First-principles data

According to PBEsol on rescaled r2SCAN geometries, a suspended (001)-oriented film, 0.55 nm in thickness, of zirconium disilicide [Cmcm, orthorhombic] (at 300 K, for charge transport in the [1-10] direction in a slab of 3 atomic planes) (remark: not checked against measurements) has a ballistic Landauer conductance per width of 3.61 G₀/nm, an area-specific ballistic conductance G_bal/A of 0.513 ×10¹⁵ S/m², a specific ballistic conductance (G/A) divided by its bulk value of 2.12 and a σ/σ_bulk (same constant τ) of 2.49.